First-principles data

With r2SCAN+rVV10 with HSE06 band edges, we obtain for orthorhombic Ca₃VN₃ (100) covered by sillenite Bi₁₂GeO₂₀ (100) a conduction band offset (Bi₁₂GeO₂₀ relative to Ca₃VN₃) of -0.86 eV.
Calculations on ferroelectric orthorhombic HfO₂ (110) covered by cubic PbS (110) with r2SCAN+rVV10 with HSE06 band edges (remark: this method missed its lab check) yield a conduction band offset (PbS relative to HfO₂) of -2.82 eV.
With r2SCAN+rVV10 with HSE06 band edges, we obtain for cubic Na₂S (111) covered by rhombohedral TlBiS₂ (0001) (remark: this method missed its lab check) a conduction band offset (TlBiS₂ relative to Na₂S) of -1.78 eV.
Calculations on cubic PbSe (111) covered by orthorhombic Li₂PdO₂ (001) with r2SCAN+rVV10 with HSE06 band edges (remark: this method missed its lab check) yield a conduction band offset (Li₂PdO₂ relative to PbSe) of 1.64 eV.
With r2SCAN+rVV10 with HSE06 band edges, we obtain for I4/mmm Bi2O2Se(112) on P63/mmc WSe2(0001) a conduction band offset (Bi₂O₂Se relative to WSe₂) of -0.71 eV.
With r2SCAN+rVV10 with HSE06 band edges, we obtain for tetragonal Bi₂O₂Se (101) covered by rhombohedral KLaO₂ (0001) (remark: this method missed its lab check) a conduction band offset (KLaO₂ relative to Bi₂O₂Se) of 3.16 eV.
With r2SCAN+rVV10 with HSE06 band edges, we obtain for I-42d CuInSe2(110) on Pna21 BiInO3(100) (remark: this method missed its lab check) a conduction band offset (CuInSe₂ relative to BiInO₃) of -1.20 eV.
Calculations on rhombohedral Bi₂Te₂S (0001) covered by β-BaB₂O₄ (112̄0) with r2SCAN+rVV10 with HSE06 band edges (remark: this method missed its lab check) yield a conduction band offset (BaB₂O₄ relative to Bi₂Te₂S) of 4.61 eV.
With r2SCAN+rVV10 with HSE06 band edges, we obtain for tetragonal Bi₂O₂Se (103) covered by cubic K₂Se (110) a conduction band offset (K₂Se relative to Bi₂O₂Se) of 1.49 eV.
With HSE06 hybrid DFT, we obtain for P-4m2 Si3Ge(112) [diamond structure (110)] on I-42d CuGaS2(110) (remark: not checked against measurements) a conduction band offset (Si₃Ge relative to CuGaS₂) of -0.29 eV.
Calculations on tetragonal ZnGeP₂ (101) covered by tetragonal CuAlS₂ (101), fit 2 with HSE06 hybrid DFT (remark: this method missed its lab check) yield a conduction band offset (CuAlS₂ relative to ZnGeP₂) of 0.56 eV.
With r2SCAN+rVV10 with HSE06 band edges, we obtain for tetragonal Ba₂CaWO₆ (112) covered by β-SiB₃ (010) (remark: this method missed its lab check) a conduction band offset (SiB₃ relative to Ba₂CaWO₆) of -0.04 eV.